Simulation summary

1. the reaction RuO4* → RuO3* + O* on Ru(10-15) precovered with 14.8 H per nm², 1.35 nm² cell: harmonic transition-state theory on rev-vdW-DF2 (remark: this method missed its lab check on clean surfaces' barriers; the layer rearranges into a higher form than its reference, and a lower one may exist; the layer has a lower arrangement that the search missed; may be too fast, as any rise to the separated fragments isn't counted; further bonds break past the saddle) log10 k<sub>fwd</sub> (s⁻¹) at 200 °C 9.2, log10 k<sub>fwd</sub> (s⁻¹) at 300 °C 9.8, log10 k<sub>fwd</sub> (s⁻¹) at 400 °C 10.2
2. OH* → H* + O* step on HfSi(210) terminated by Si (axes b < c < a): harmonic transition-state theory on r²SCAN+rVV10//rev-vdW-DF2 (remark: the same calculation in rev-vdW-DF2 missed its lab check on barriers) log10 k<sub>fwd</sub> (s⁻¹) at 200 °C 0.7, log10 k<sub>fwd</sub> (s⁻¹) at 300 °C 2.7, log10 k<sub>fwd</sub> (s⁻¹) at 400 °C 4.1, log10(k<sub>rev</sub>/s⁻¹) at 300 °C, per site at unit coverages -3.6